First-principles data

When the recoil ejection of Cl from the surface of aminated monoclinic HfO2(001), with 3.8 bridging NH2 and 3.8 bridging OH per nm², then modified (added HCl: 0.9 per nm²) (PKA: Cl with 1 Cl–Hf bond to the surface, depth from topmost atom: 0.25 Å, direction: outward normal, cell: 1.06 nm², temperature: 0 K) is calculated with r2SCAN, the Cl–Hf distance (bond to the surface, before recoil) is 2.58 angstrom, the q(Cl) of the kicked atom (Bader partitioning, before recoil) is -0.75 e and the mean Bader charge on the bonded Hf neighbors before the kick is 2.60 e.